[HSE06 on r2SCAN geometries] amorphous In-Ga-Zn oxide (In:Ga:Zn = 2:3:1), metal with a share of the trapped electrons at interstitial H (charge -1; with two electrons trapped on metals) (remark: such values missed their lab check; a learned potential made the glass; some sites may ionize in a larger cell; some sites include a lasting rearrangement of the glass; most sites are probably less stable than at charge +1): size of the quadrupole coupling C_Q of ⁶⁷Zn (mean over 4 sites where that is Zn) = 15.8 MHz, size of the quadrupole coupling C_Q of ⁶⁷Zn (lowest of 4 sites where that is Zn) = 9.8 MHz, size of the quadrupole coupling C_Q of ⁶⁷Zn (highest of 4 sites where that is Zn) = 23.5 MHz, scatter (1σ) of the size of the quadrupole coupling C_Q of ⁶⁷Zn (over 4 sites where that is Zn) = 5.9 MHz
[r²SCAN] non-crystalline In-Zn oxide of metal composition In:Zn = 1:2, O atom (bonded to 1 In and 3 Zn; 3.45 Å from the defect) at interstitial H (charge -1; as a hydroxyl; nearest metals Zn at 2.5 Å, Zn at 2.6 Å, Zn at 2.6 Å, In at 2.7 Å and In at 2.7 Å) (remark: such values missed their lab check; a learned potential made the glass; it may ionize in a larger cell; metals trap two of the electrons, and in HSE06 such forms are almost never as stable as charge +1; includes a lasting rearrangement of the glass): quadrupole coupling C_Q of ¹⁷O = 3.75 MHz, field-gradient asymmetry η = 0.58
[harmonic transition-state theory on optB88-vdW//rev-vdW-DF2] surface reaction CH2CH* → C2H2* + H* over η2-CuAl(001) (Al/Cu termination, b < c < a setting) (remark: the same calculation in rev-vdW-DF2 missed its lab check on barriers): log10 of the forward rate constant in s⁻¹ (200 °C) = 4.1, log10 of the forward rate constant in s⁻¹ (300 °C) = 5.8, log10 of the forward rate constant in s⁻¹ (400 °C) = 7.0, log10 of the backward rate constant in s⁻¹ (300 °C, per site at unit coverages) = 5.7
[HSE06] wurtzite-structure GaN containing 25 at.% zinc and 25 at.% germanium relative to total cations, cell and ions relaxed to zero stress, single Ga24Zn12Ge12N48 SQS cell (remark: not checked against measurements): lattice constant a = 3.192 Å, lattice constant c = 5.188 Å
[r2SCAN on r2SCAN+rVV10 geometries] hydroxylated rutile SnO2(110) slab, 4.7 terminal OH and 4.7 μ-OH per nm², adsorbed product of the step OH* + AcOH → OAc* + H2O, 0.78 nm⁻² coverage (remark: the product may have lower forms): shift of the vacuum level by the adsorbate (relative to the adsorbate-free surface) = -0.14 eV
[r2SCAN+rVV10] reconstructed clean β-Si3N4(0001) surface after adsorption of 2.7 H/nm², 1.50 nm^2 surface supercell: shift of the vacuum level from the unmodified surface (against the potential deep in the slab) = -0.66 eV
[r2SCAN+rVV10] hydroxylated α-Al2O3(1-102), with 4.1 terminal OH and 4.1 bridging OH per nm², after replacing 5.8 OH per nm² by F, 1.22 nm² cell (remark: a rebuilt layer, which a real surface needn't reach; the starting surface has a lower form): highest occupied level of the slab's upper half (relative to vacuum) = -7.46 eV, lowest unoccupied level of the slab's upper half (relative to vacuum) = -2.36 eV
[r²SCAN] O vacancy in the near-interface region of SiO2 on strained Si0.75Ge0.25(110) (matched to Si), at a depth of 0.3 Å in amorphous SiO2 from interface 1, 2-fold coordinated by Si (remark: one site in one model; shallow levels aren't counted): stable charge across the gap of Si0.75Ge0.25 = 0.00 e
[rev-vdW-DF2] amorphous SiO2 with 4.1 OH per nm², band of the Si-O stretch of OH bonded to Si (the 3rd highest in wavenumber of 3 such; one mode per cell) at the reacting site before the step O-H* + O-SiMe2(NMe2)* → (O)2SiMe2* + HNMe2 (earlier: SiMe2(NMe2)2 binds at O-H and loses NMe2 as HNMe2), 1.5 nm² cell (remark: not checked against measurements; one small patch, and a learned potential made the glass): infrared intensity (per cell, field normal to the surface) = 8.8 km/mol
[HSE06] β-Ga2O3 [C2/m], Rh on Ga's site, charge +2, spin 1, on the Ga site with 6 O at a mean 2.00 Å, about Cs symmetry: net spin on all the Ga atoms = 0.00 electrons, net spin on all the O atoms = 0.92 electrons, net spin on all the Rh atoms = 1.08 electrons
[r²SCAN] diamond-cubic Ge [Fd-3m], Au on Ge's site, at the measured lattice, charge +1, atom: Ge with 1 Au at 2.41 Å and 3 Ge at 2.44 Å, 2.4 Å from the defect (remark: the ground state's spin is unsure): Bader charge of Ge (ground state) = 0.08 e, change in the Bader charge of Ge (from the perfect crystal) = 0.08 e
[transition-state theory on RPBE with r2SCAN+rVV10's prefactor] single antimony adatom at an A-type step, with its square microfacet, on Al(111) (remark: the same calculation in r2SCAN+rVV10 missed its lab check on barriers; the prefactor is assumed, and may be tenfold off): rate per path of descending the step by exchange (25 °C) = 8700 s⁻¹, rate per path of descending the step by exchange (100 °C) = 420000 s⁻¹, rate per path of descending the step by exchange (250 °C) = 3.5e+07 s⁻¹, rate per path of descending the step by exchange (400 °C) = 4.1e+08 s⁻¹
[r2SCAN on r2SCAN+rVV10 geometries] adsorbate-free Ir (111) facet, surface Ir atom (bonded to 9 Ir, and to C and Ir of the adsorbate; 0.3 Å above the adsorbate-free surface's top heavy atom) beside intact adsorbed (1,3-cyclohexadiene)(methylcyclopentadienyl)iridium, 0.98 nm⁻² coverage (remark: partly dissociated, with a bond stretched by over 18%): Bader charge of Ir (ground state) = 0.01 e, Bader charge of Ir (with the core hole, counting its charge) = -0.15 e
[harmonic transition-state theory on optB88-vdW//rev-vdW-DF2] elementary step cyclo[C(CH3)(SiI2)CHCHCHCH]* → (MeCp)* + SiI2* on Si-terminated (021) ZrSi2 in the c < a < b axis convention (remark: the same calculation in rev-vdW-DF2 missed its lab check on barriers): log10 of the forward rate constant in s⁻¹ (200 °C) = 11.8, log10 of the forward rate constant in s⁻¹ (300 °C) = 12.3, log10 of the forward rate constant in s⁻¹ (400 °C) = 12.6, log10 of the backward rate constant in s⁻¹ (300 °C, per site at unit coverages) = 4.2
[ωB97X-D3(BJ)] transition state of the gas-phase ligand metathesis of RhCl3 with SiH(CH3)3 yielding RhHCl2 and SiCl(CH3)3, triplet PES: Rh-Cl distance (breaking bond) = 2.33 Å, Rh-Cl Mayer bond order (breaking bond) = 0.78, Si-H distance (breaking bond) = 2.17 Å, Si-H Mayer bond order (breaking bond) = 0.09, Rh-H distance (forming bond) = 1.49 Å, Rh-H Mayer bond order (forming bond) = 0.82
[r2SCAN+rVV10//rev-vdW-DF2] reaction H2* + F* → HF* + H* on Al/Ru-terminated RuAl(110) (remark: not checked against measurements; the slab's lower magnetic state isn't used): reaction energy (each species adsorbed separately) = 0.71 eV
[rev-vdW-DF2] pristine (110) face of NiAl, ordered monolayer of the phosphonic acid C6H7O3P (R-PO(OH)2 → RPO3* + H2, R = phenyl), Γ = 4.33 molecules nm⁻², 2/cell (remark: this kind of calculation missed its lab check): monolayer thickness (from the uncoated surface's top atom to the molecules', not counting H) = 6.8 Å
[rev-vdW-DF2 on r2SCAN+rVV10 geometries] a-C:H (36 at.% H, C96H54), reaction C-C + HBr → C-Br + H-C of one molecule with one C-C bond, average of 2 typical bonds (remark: barely checked against measurements; the glass is a bond-switching model; probably about 0.2 eV too low, to judge by coupled cluster on molecules; many such bonds gave no path; at some sites the product is barely a minimum): transition-state energy (relative to the free gas and the empty glass) = 3.23 eV, activation barrier (from the molecule's lowest state beside the bond) = 2.12 eV
[r2SCAN ΔSCF] zinc-blende ZnSe [F-43m], As_Se center, charge -1, atom: Se with 4 Zn at 2.43 to 2.49 Å, 4.0 Å from the defect (remark: such values missed their lab check, which had only other elements): core-level Se 3d binding-energy shift (relative to the perfect crystal) = -0.41 eV, initial-state part of the Se 3d shift (relative to the perfect crystal) = -0.39 eV, final-state (screening) part of the Se 3d shift (relative to the perfect crystal) = -0.02 eV
[r²SCAN] amorphous multicomponent oxide with In, Ga and Zn cations in a mole ratio of 4:1:1, In atom (bonded to 5 O; 3.44 Å from the defect) at an O vacancy with one H 3.5 Å away (charge -1; as H on metal; the missing O was bonded to 2 In and 1 Ga; the metals nearest to the vacant site are In at 1.7 Å, In at 1.8 Å, In at 2.1 Å, In at 3.0 Å and In at 3.6 Å) (remark: such values missed their lab check, which had only other elements; a learned potential made the glass; it may ionize in a larger cell; metals trap two of the electrons, and in HSE06 such forms are almost never as stable as charge +1): quadrupole coupling C_Q of ¹¹⁵In = 271 MHz, field-gradient asymmetry η = 0.85
[harmonic transition-state theory on optB88-vdW//rev-vdW-DF2] the reaction H2* → 2 H* on Ni-terminated δ-Ni2Si(100) (axes b < a < c) precovered with 5.7 Cl per nm², 1.05 nm² cell (remark: the same calculation in rev-vdW-DF2 missed its lab check on clean surfaces' barriers; the barrier may be too high, as the path starts above the reactants' lowest state): log10 of the forward rate constant in s⁻¹ (200 °C) = 8.4, log10 of the forward rate constant in s⁻¹ (300 °C) = 9.2, log10 of the forward rate constant in s⁻¹ (400 °C) = 9.7, log10 of the backward rate constant in s⁻¹ (300 °C, per site at unit coverages) = 9.4, log10 of the reaction probability per collision from the gas (300 °C, if the layer doesn't block it) = -1.6
[RPBE//r2SCAN+rVV10] initially bare diamond(100), with symmetric dimers (2×1), after adsorbing 7.9 HCl per nm², removal of one surface atom as CCl2(g), 1.01 nm^2 surface supercell (remark: not checked against measurements; an upper bound; r2SCAN+rVV10's magnetism here may be an artefact): removal energy (at the easiest site found, with any ligands taken from the surface) = 7.80 eV
[harmonic transition-state theory on rev-vdW-DF2] reaction Mo(CH2CHCH2)Cp(CO)2* → Mo(CH2CHCH2)(CO)2* + (Cp)* on Mo(321) precovered with 6.6 CO per nm², cell cross-section 1.67 nm^2 (remark: this method missed its lab check on clean surfaces' barriers; the barrier may be far too high, as the path may not begin at the reactant's lowest pose; the path may rise further; any barrier to entering the layer is left out; only an estimate, as no saddle converged; may be too fast, as any rise to the separated fragments isn't counted): log10 of the reaction probability per collision from the gas (300 °C, if the layer doesn't block it) = -0.6
[optB88-vdW//rev-vdW-DF2] the reaction N2H4* → NH2NH* + H* on Ru(0001) precovered with 2.0 tmm per nm², 1.02 nm² cell, tmm: trimethylenemethane (remark: the same calculation in rev-vdW-DF2 missed its lab check on clean surfaces' barriers): activation barrier from the adsorbed reactant = 0.77 eV, reverse activation barrier from the separately adsorbed products = 1.61 eV, energy of the transition state less that on the clean surface, both relative to the gas = 0.24 eV
[r2SCAN+rVV10//rev-vdW-DF2] reaction TaCp(NH)(CO)2* → TaCp(CO)2* + NH* on N-terminated ε-TaN(10-11) (remark: this method puts whole depositions too far uphill; a pose with a barely broken bond is lower): reaction energy (each species adsorbed separately) = -0.15 eV
[LAK on r2SCAN geometries] amorphous InGaZnO4, O atom (neighbours Ga at 1.92 Å (which has 5 O), In at 2.18 Å (4 O), In at 2.35 Å (6 O), In at 2.36 Å (6 O); 4.12 Å from the defect) at an O vacancy with one H 2.5 Å away (charge 0; as H on metal; the missing O was bonded to 2 In and 2 Zn; the metals nearest to the vacant site are In at 2.3 Å, Zn at 2.4 Å, Zn at 2.4 Å, In at 2.8 Å and Zn at 2.9 Å) (remark: a learned potential made the glass; it may ionize in a larger cell; this form is never the stable one in HSE06): net s spin on the atom (in its PAW sphere) = 0.013 electrons, net p spin on the atom (in its PAW sphere) = 0.052 electrons
[PBEsol ΔSCF on r2SCAN+rVV10 geometries] bare monoclinic-phase ZrO2 (-111) substrate, surface O atom (bonded to 2 Zr, and to C of the adsorbate; level with the adsorbate-free surface's top heavy atom) beside intact adsorbed EtCOOH, 0.75 nm⁻² coverage (remark: its lab check passed, but had no case like this; at best metastable, as a reacted form is lower; a bond of the surface opens): core-level O 1s binding energy (from the vacuum level of the adsorbate-free surface, calibrated to one measured line) = 536.65 eV, core-level O 1s binding-energy shift (relative to the substrate's own line) = 1.31 eV
[r2SCAN ΔSCF] cuprite (dicopper oxide), Mg_Cu-Va_O complex, charge -1, atom: Mg with 4 O at 1.90 to 2.06 Å, part of the defect (remark: such values missed their lab check, which had only other elements; the frozen core may make Mg's shifts 10 to 20% too large): core-level Mg 2p binding-energy shift (relative to Mg on Cu's site at charge +1) = -1.90 eV, initial-state part of the Mg 2p shift (relative to Mg on Cu's site at charge +1) = -1.84 eV, final-state (screening) part of the Mg 2p shift (relative to Mg on Cu's site at charge +1) = -0.06 eV
[r2SCAN+rVV10] wurtzite AlN with 2.08% Hf on the cation sublattice and 2.08% C on the anion sublattice, stress-free, single Al47HfCN47 special quasirandom structure, collective polarization reversal through the hexagonal-BN-like intermediate (remark: not checked against measurements): switching barrier = 216.0 meV per formula unit, energy of the reversed state relative to the start, with the dopants left in place = 3.7 meV per formula unit, spontaneous polarization (half the charge switched along c) = 132.3 μC/cm²
[harmonic transition-state theory on r2SCAN+rVV10//rev-vdW-DF2] the reaction ScBr3* + H* → ScBr2* + HBr* on Sc/Si-terminated ScSi(010) (axes c < a < b) (remark: the same calculation in rev-vdW-DF2 missed its lab check on barriers; the path's real top is probably higher; probably too high; only an estimate, as no saddle converged): log10 of the forward rate constant in s⁻¹ (200 °C, per site at unit coverages) = -20.4, log10 of the forward rate constant in s⁻¹ (300 °C, per site at unit coverages) = -14.2, log10 of the forward rate constant in s⁻¹ (400 °C, per site at unit coverages) = -9.9
[r2SCAN+rVV10] Si(111) terminated with one H per outermost Si atom, etch step (*Si)2Si(OH)2 + OH(g) → (*Si)Si(OH)3 + *Si• (OH• breaking the Si-Si back bond; once the site has reacted with 1 H2O), 1.15 nm^2 surface supercell (remark: the path was followed in a higher electronic state): length of the new Si-O bond in the product = 1.64 Å
[DLPNO-CCSD(T)/CBS//B3LYP-D4 plus ωB97M-V/SMD solvation] In-As bond breaking by OH⁻(aq) in InAs modeled as an In(OH)2(H2O)-AsH2 cluster, 1 further explicit water, etchant at 1 mol/L, hydrolysis (remark: this method missed its lab check; includes the metal's uptake of water; the metal may hold too few waters; with so few waters the separated reactants lie too high, so the etchant seems too reactive): Gibbs energy of the reactant complex relative to the separated reactants (25 °C) = -53.5 kJ/mol, Gibbs energy of the first transition state relative to the separated reactants (In-As breaks, 25 °C) = 53.2 kJ/mol, Gibbs energy of the intermediate relative to the separated reactants (with the bond broken and no new group other than water on the metal, 25 °C) = 43.7 kJ/mol, Gibbs energy of the second transition state relative to the separated reactants (H transfer, 25 °C) = 54.5 kJ/mol, Gibbs energy of the product complex relative to the separated reactants (25 °C) = -10.0 kJ/mol